Computed values

crystal  symmetry  case  theory  remark  result
B1 Ge2 Mn6  #189  neutral vacant manganese site (VMn) (14-fold site), 27-atom cell  hybrid DFT (HSE06)  -  density of states within about 0.4 eV of the Fermi level 0.333 states/eV per atom; spin polarisation near the Fermi level -34.46 %; net spin moment of the cell 57.88 μB; largest spin moment on one atom 3.850 μB
Hf1 Si4 Ti1 Zr4  #83  -  SCAN+rVV10  -  density of states within about 0.4 eV of the Fermi level 0.751 states/eV per atom
C2 Hf1 In2 V3  #156  substitutional molybdenum on the vanadium site (Mo_V) (site 3 of 3), 1 in 12  HISS  -  density of states within about 0.4 eV of the Fermi level 0.399 states/eV per atom
Mg3 O7 Zn4  #5  substitutional fluorine on the oxygen site (FO) (site 3 of 4), 1 in 14  DFT (r2SCAN)  -  calculated widest gap near the Fermi level 2.114 eV; calculated gap between filled and empty levels 0.000 eV
Sr2AlNbO6  Fm-3m  Au substituting for Al, 1 in 4  hybrid DFT (HSE06)  -  calculated widest gap near the Fermi level 1.616 eV; calculated gap between filled and empty levels 0.000 eV
Al2 Ga5 N7  #44  substitutional oxygen on the nitrogen site (ON) (site 2 of 4), 14.3% O  hybrid DFT (HSE06)  -  calculated widest gap near the Fermi level 2.130 eV; calculated gap between filled and empty levels 0.000 eV
In6Ga2TeSe7  Cm  -  PET-OMat-S+D3(BJ) (machine-learned potential)  without LO-TO splitting  highest zone-center phonon 248 cm-1
TiVPd4  C2/m  -  DFT (r2SCAN)  -  volume 14.6 Å³/atom
Br2 I1 Na1  #194  (11-20) surface plane, 11.5 Å film  hybrid DFT (HSE06)  -  surface energy 0.08 J/m2
Ag1 Mg3 Sr4  #123  (110) surface plane, 8.6 Å film  hybrid DFT (HSE06)  doubtful: it includes the strain energy of another functional's geometry  surface energy 0.50 J/m2
Al2 Co1 Ti1  #123  neutral cobalt on the titanium site (CoTi), 32-atom cell  DFT (r2SCAN)  -  mean outward shift of the defect site's first shell of neighbours -0.022 Å; largest shift of a host atom 0.051 Å
Cd1 Hg3 Mg1 S5  #160  (11-20) surface plane, 6.2 Å film  PBEsol+D3  doubtful: it includes the strain energy of another functional's geometry  surface energy 0.65 J/m2
In1 O6 Sc1 Zn3  #160  substitutional gold on the zinc site (AuZn) (site 3 of 3), 1 in 9  DFT (r2SCAN)  -  net spin moment of the cell 1 μB; largest spin moment on one atom 0.435 μB
Hf1 N2 Sc1  #123  (110) surface plane, 4.5 Å film  DFT (LDA)  -  calculated band gap 0.00 eV
Co1 Sn4  #68  (010) surface plane, 11.5 Å film  DFT (r2SCAN)  doubtful: this method may have relaxed the cell to another structure than the given one  density of states within about 0.2 eV of the Fermi level 0.559 states/eV per atom
Al1 Pt3  #140  substitutional cobalt on the aluminum site (CoAl), 1 in 8  N12  doubtful: it includes the strain energy of another functional's geometry  substitution energy 3.17 eV
Ga1 Si3 Sr4  #25  substitutional tin on the gallium site (SnGa), 1 in 4  hybrid DFT (HSE06)  doubtful: the average over energy may be far from the value at the Fermi level itself, and can even change the other way  density of states within about 0.4 eV of the Fermi level 0.244 states/eV per atom
Hg1 Se4 Zn3  #156  (11-20) surface plane, 4.1 Å film  DFT-PBEsol  -  ionization potential 5.89 eV
molybdenum  -  slab model of the (001) surface, about 8 Å thick, with W for the outermost Mo  HSE12s  -  work function 4.28 eV
Ca1 Ir1 P1  #109  -  SevenNet-l3i5 (machine-learned potential)  -  volume 19.6 Å³/atom
As3 In8 P4 Sb1  #156  substitutional selenium on the arsenic site (SeAs) (site 3 of 3), 1 in 9  PET-OMat-S (machine-learned potential)  -  substitution energy -0.41 eV
In3GaSe4  Pmm2  Sn substituting for Ga, 1 in 4  r2SCAN+D3(BJ)  -  lattice constant a 4.008 Å; lattice constant b 16.82 Å; lattice constant c 6.869 Å; mean distance from the doped site to its 4 nearest neighbours 2.706 Å; change in volume per atom 1.460 %
Be2 Mg1 P2  #164  (11-20) surface plane, 5.4 Å film  WC  doubtful: it includes the strain energy of another functional's geometry  surface energy 1.24 J/m2
Ge1 O1 Sc1  #129  -  DFT (r2SCAN)  -  volume 15.6 Å³/atom
Bi1 Cu1 F2 S1  #63  (110) surface plane, 7.3 Å film  r2SCAN+SOC  -  calculated band gap 2.20 eV
Pd3 V2  #139  -  MEAM (force field)  -  bulk modulus 215 GPa
Co1 Pd2 Sc4 Zn1  #166  neutral vacant scandium site (VSc) (next to 3 Co, 4 Pd, 6 Sc and 1 Zn), 32-atom cell, from the pure elements  BEEF-vdW  doubtful: it includes the strain energy of another functional's geometry  formation energy 1.27 eV
N1 Sc2  -  slab model of the (001) surface, about 7 Å thick, with Ga for the outermost Sc  DFT (LDA)  -  density of states within about 0.2 eV of the Fermi level 0.378 states/eV per atom
Fe4 Ga1 Zn1  #12  (010) surface plane, 4.0 Å film  DFT (r2SCAN)  -  work function 4.62 eV
strontium selenate  #63  (100) surface plane, 11.2 Å film  HSEsol  -  calculated smallest direct gap 6.067 eV
Br1 Cl3 Mo1  #12  -  rVV10  -  formation energy -1.03 eV/atom
Ag2 Au5 Cu1  #139  (100) surface plane, 6.0 Å film  DFT (r2SCAN)  -  density of states within about 0.2 eV of the Fermi level 0.311 states/eV per atom